{"formula": "L12 ThRh3", "xc": "r²SCAN", "Im ε_inter at ħω = 3 eV": 6.3, "Im ε_inter at ħω = 5 eV": 21}